DFT results

With r2SCAN+rVV10, we obtain for Pt2IrTe6 (C2/m) a R(450 nm) of 45 %, a R(550 nm) of 44 %, a R(633 nm) of 45 % and a R(650 nm) of 45 %.

With DFT (r2SCAN), we obtain for LaIrBN (P4/nmm) an imaginary part of the interband dielectric function at 0.5 eV of 5.1, an imaginary part of the interband dielectric function at 0.75 eV of 9.0, an imaginary part of the interband dielectric function at 1 eV of 8.4, an imaginary part of the interband dielectric function at 1.25 eV of 9.0, an imaginary part of the interband dielectric function at 1.5 eV of 8.6 and an imaginary part of the interband dielectric function at 2 eV of 11.

With DFT (r2SCAN), we obtain for Sc3FeAu2 (P4/mmm) a maximum integrated spin magnetization within an atomic sphere of 2.39 μB.

With DFT (r2SCAN), we obtain for SrAl3 (P6_3/mmc) a C_abs/V of a small sphere in water (400–700 nm) of 14 μm²/μm³ and a C_abs/V of a small sphere in water (700–1350 nm) of 6.6 μm²/μm³.

With r2SCAN with spin–orbit coupling, we obtain for KSi (P-43n) a magnitude of the valence-band spin splitting of 0.00 meV and a conduction-electron spin splitting of 0.00 meV.

Calculations on Cs2UO2F4 (C2/m) with DFT (r2SCAN) yield a per-atom electron population of the occupied O(2p) states of 4.5, a centroid of the occupied O 2p PDOS (E_VBM = 0) of -1.74 eV, a per-atom electron population of the occupied F(2p) states of 5.5 and a centroid of the occupied F 2p PDOS (E_VBM = 0) of -2.38 eV.

With DFT (r2SCAN), we obtain for Rb2PbP4O12 (I-4) a mean atoms-in-molecules (AIM) basin volume for Rb of 25.0 Å3, a mean atoms-in-molecules (AIM) basin volume for Pb of 20.7 Å3, a mean atoms-in-molecules (AIM) basin volume for P of 3.0 Å3 and a mean atoms-in-molecules (AIM) basin volume for O of 16.7 Å3.

Calculations on NiVTe (P-3m1) with r2SCAN+rVV10 yield a smallest nickel–nickel separation d_min of 2.44 Å, a minimum nickel–vanadium bond distance d_min of 2.46 Å and a minimum nickel–tellurium bond distance d_min of 2.58 Å.

Calculations on Ca2Ag3USe6 (C2/m) with r2SCAN+rVV10 yield an absolute value of the spin moment μ_S at the U site (SOC included) of 1.28 μB.

Calculations on Ag7Se3F (Cm) with DFT (r2SCAN) yield a N_4d(E_F) of Ag in states/(eV·Ag atom) of 0.047, a N_4p(E_F) of Se in states/(eV·Se atom) of 0.29 and a N_2p(E_F) of F in states/(eV·F atom) of 0.017.

Calculations on Ni2AuIn (Fm-3m) with DFT (r2SCAN) yield an imaginary part of the interband dielectric function at 3 eV of 14 and an imaginary part of the interband dielectric function at 5 eV of 8.2.

Calculations on Mg5Zn3 (C2/m) with DFT (r2SCAN) yield a mean atoms-in-molecules (AIM) basin volume for Mg of 7.8 Å3 and a mean atoms-in-molecules (AIM) basin volume for Zn of 37.6 Å3.